Calculated properties

C [Fd-3m], Na on C's site, charge -1, spin 1, about C2v symmetry | PBEsol on HSE06 geometries (remark: such values missed their lab check; not a gapped ground state in this method; not corrected for spin contamination; D's sign means little) | ZFS parameter D (spin-spin only) -888 MHz | magnitude of the zero-field splitting parameter E (spin-spin contribution only) 269 MHz
monoclinic hafnium oxide, Ca_Hf-N_O, charge +1, spin 1, on the O site with 3 Hf at a mean 2.08 Å, about C1 symmetry | PBEsol on HSE06 geometries (remark: such values missed their lab check; not corrected for spin contamination) | ZFS parameter D (spin-spin only) 30029 MHz | magnitude of the zero-field splitting parameter E (spin-spin contribution only) 158 MHz
4H-silicon carbide, B_Si-Mg_Si, 4H polytype, charge +1, spin 1, on the quasi-cubic site of Si and the quasi-cubic site of Si, about C1 symmetry | DD-PBE0 on HSE06 geometries (remark: such values missed their lab check; not corrected for spin contamination) | ZFS parameter D (spin-spin only) 1496 MHz | magnitude of the zero-field splitting parameter E (spin-spin contribution only) 179 MHz